DFT results

Crystal; Space group; Case; Theory; Mean distance to the nearest neighbour [Å]; Mean distance from the In site to its 12 nearest neighbours [Å]
tetragonal Ti2In; I4/mmm, #139; using the Ti2Cd cell parameters; DFT (PBEsol); 2.817; 2.974